Calculated properties

With RPA@r²SCAN, we obtain for cubic AuBa2Sb (No. 225) a ΔE_f of -1.1 eV per atom. Calculations on trigonal cesium hexachloroplumbate(IV) (No. 164) with DFT-PBEsol yield a computed E_g (direct) of 1.342 eV. With MS-B86bl, we obtain for tetragonal Rb4SSe (No. 123) a computed E_g (direct) of 2.447 eV. Calculations on cubic O2SiSnSr6 (No. 225) with DFT-r2SCAN yield a D_calc of 4.412 g/cm3, a mean nearest-neighbor separation of 2.761 Å, a unit cell dimension a of 10.20 Å, an average distance between Sn and its 12 nearest neighbours of 3.606 Å and an average distance between Si and its 12 nearest neighbours of 3.606 Å. Calculations on triclinic Cd4MgSSe4 (No. 1) with DFT-r2SCAN yield a m_e* of 0.14 m0. With MACE-MPA-0 (machine-learned potential), we obtain for tetragonal Au3Ta (No. 129) a softest optical mode frequency at q = 0 (negative if unstable) of 42.16 cm-1. Calculations on orthorhombic Lu2MgO4 (No. 74) with DFT-HSE06 yield a m_e* of 0.38 m0. Calculations on InAl2P2Sb (P3m1) with DFT (LDA) yield a N(E) within ~0.2 eV of E_F of 0.155 states/eV per atom. With DFT-r2SCAN, we obtain for rhombohedral Ga3GdO6 (No. 146) a m_e* of 0.29 m0. Calculations on orthorhombic FeIr6Ru (No. 65) with mBEEF (remark: not the ground state; doubtful) yield an atomic volume of 13 Å^3/atom. Calculations on monoclinic CaCd2Ga2N4 (No. 8) with DFT-PBEsol yield a softest optical mode frequency at q = 0 (negative if unstable) of 65.23 cm-1. Calculations on Ge2Sb2S2Te3 (R3m) with rVV10 yield a Hill shear modulus of 15.30 GPa, a Young's modulus E in the Hill approximation of 39.92 GPa, an elastic modulus C11 of 66.23 GPa, an elastic modulus C12 of 31.51 GPa and an elastic modulus C13 of 22.12 GPa. Calculations on hexagonal LaPdSi (No. 187) with vdW-DF-cx (remark: doubtful: it relaxed to a cell whose proportions differ from the given one's by over 8%) yield a θ_D from elastic constants of 220.7 K. Calculations on 2H-silicon carbide (No. 186) (-0.5% uniaxial strain parallel to [11-20]) with DFT-r2SCAN yield a strain energy E_s of 0.428 meV/atom and a uniaxial stress σ (positive in tension) of -2.595 GPa. Calculations on tetragonal Ba2InZn (No. 123) with vdW-DF2 yield an atomic volume of 40 Å^3/atom. With DFT-HSE06, we obtain for orthorhombic BaCaSi4 (No. 20) a K_0 of 63 GPa.